Computed values

At the DFT-PBEsol level, the (11-20) surface of MgCdZn2S4 (P3m1) (3.9 Å film) shows an electron affinity of 3.43 eV.
At the HSE06@PBE level, the (010) surface of K2PtS2 (Immm) (13.7 Å film) shows an electron affinity of 3.06 eV.
At the rev-vdW-DF2 level, an isolated sheet of Se1 Te1 W1 (P-3m1) (2 layers) shows an electron affinity of 3.53 eV.
At the revPBE level, a (100)-oriented slab of CsHF2 (cesium hydrogen fluoride) (about 9 Å thick (on the ordered crystal's own axes), with Br for the outermost F) shows an electron affinity of 1.88 eV.
According to DFT-PBE, a (11-20) slab of MgZn3O4 (magnesium zinc oxide) (R3m) (6.4 Å film) has an electron affinity of 3.99 eV.
According to DFT-PBE, an isolated sheet of Sb2 Se2 Te1 (under +1.5% of biaxial strain in its plane) (remark: doubtful) has an electron affinity of 4.57 eV.
At the optB88-vdW level, an isolated sheet of 1T-platinum(IV) selenide (2 layers) shows an electron affinity of 4.88 eV.
According to PBE+D3(BJ), an isolated sheet of Pt1 S2 Se2 Zr1 (Pm) (2 layers) (remark: doubtful) has an electron affinity of 4.85 eV.
At the PBE+D3 level, a sheet of BiSb3Te6 (Pm) (2 layers) shows an electron affinity of 4.23 eV.
At the PBE+D3 level, the (11-20) surface of Ca2NF (R-3m) (3.5 Å film) shows an electron affinity of 1.73 eV.
At the HSEsol level, a sheet of SnBiSbTe4 (remark: doubtful) shows an electron affinity of 4.32 eV.
According to DFT-PBEsol, cubic sodium tetraselenoantimonate(0 0 1) surface (11.1 Å film) has an electron affinity of 4.49 eV.